Simulation summary

SnPb2SiAs4 (I-4, #82) / r2SCAN / energy of formation 0.0 eV per atom
Ga3B3As4Sb2 (P3m1) / PET-OMAD-S (machine-learned potential) / volume 19 Å³ per atom
InTlB2O6 (R-3, #148), biaxially strained by -3% in the (11-20) plane, cell otherwise fixed / r2SCAN (remark: doubtful) / energy relative to the unstrained cell 24.34 meV/atom
MgTi6S2 (P-62m, #189) / r2SCAN / density of states within about 0.2 eV of the Fermi level 0.456 states/eV per atom
ZnAu6Mn (C2/m, #12) / MACE-MPA-0 (machine-learned potential) / shear modulus (Hill average) 18.66 GPa / Young's modulus (Hill average) 53.31 GPa / Poisson's ratio (Hill average) 0.428 / longitudinal speed of sound in a polycrystal 3.087 km/s / transverse speed of sound in a polycrystal 1.094 km/s / elastic Debye temperature 143.0 K
La2Pd5PtSi (Cm), on the lattice of Y2Pd5PtSi / r2SCAN / theoretical band gap 0.0 eV
NaLi2IrH6 (P-3m1) / SevenNet-0 (machine-learned potential) / energy of formation -0.5 eV per atom
potassium hexafluorophosphate (KPF6) (R-3, #148) / HISS / theoretical band gap 11.4 eV
BaSi7P10 (P1), -1.6% biaxial strain in the (001) plane / r2SCAN (remark: doubtful) / mean electron mass 0.34 electron masses
InHg2Y2 (P4/mbm, #127) / PBEsol / energy of formation -0.6 eV per atom
SnIrHfLi (F-43m, #216) / PBEsol (remark: without LO-TO splitting) / top optical phonon 387 cm⁻¹
T′-La2CuO4 (I4/mmm) / LDA+U / theoretical band gap 0.0 eV
LiCdAlTe3 (Cm) / LDA / theoretical band gap 1.3 eV
PdGe2 (Cmce, #64), at the lattice parameters of CoGe2 / HSE06 / density of states within about 0.4 eV of the Fermi level 0.255 states/eV per atom
mercury dichloride (HgCl2) (Pnma, #62), +3% (100) biaxial strain / GW (G0W0 from PBE) / theoretical band gap 5.3 eV [measured: unstrained HgCl2 (Pnma): band gap = 4.4 eV]
Ir9MnV2 (P4/mmm, #123) / PBEsol (remark: not the ground state) / transverse speed of sound in a polycrystal 3.415 km/s / elastic Debye temperature 471.5 K
Mn3AsCl2Br (Pm, #6) / PBEsol / shortest distance from As to its first shell of neighbours 2.445 Å / longest distance from As to its first shell of neighbours 2.464 Å
PbCuDy (P42/mmc, #131) / r2SCAN / theoretical band gap 0.0 eV
CuSc6TeSe (P-62m, #189) / MACE-MPA-0 (machine-learned potential) / volume 21 Å³ per atom
Sb2Sc2Se3Te3 (R3m, #160), biaxially strained by -1.5% in the (0001) plane, cell otherwise fixed / rev-vdW-DF2 (remark: doubtful: the gap is so narrow that the bands may be crossed or inverted) / theoretical smallest direct gap 0.537 eV
AgCuBa4O8 (Cmmm, #65) / PBEsol+DMFT / largest lasting moment of a d shell in the paramagnet 0.047 μB / largest instantaneous moment of a d shell 0.863 μB / mass enhancement of the quasiparticles 1.060
Ni2Cr (Fmmm, #69) / PBEsol+DMFT / largest lasting moment of a d shell in the paramagnet 0.426 μB / largest instantaneous moment of a d shell 2.090 μB / mass enhancement of the quasiparticles 1.553
Ni4Sr2GeP3 (Amm2, #38) / MACE-MPA-0 (machine-learned potential) / shear modulus (Hill average) 32.60 GPa / Young's modulus (Hill average) 76.62 GPa / Poisson's ratio (Hill average) 0.175 / longitudinal speed of sound in a polycrystal 3.780 km/s / transverse speed of sound in a polycrystal 2.372 km/s / elastic Debye temperature 305.5 K
Al3Ga3InP7 (R3m, #160) / PET-OMAD-S (machine-learned potential) (remark: without LO-TO splitting) / top optical phonon 456 cm⁻¹